1. Nb<sub>6</sub>WAl (Cmmm, no. 65): GGA-PBEsol (remark: without LO-TO splitting) top zone-centre optical mode 338 cm-1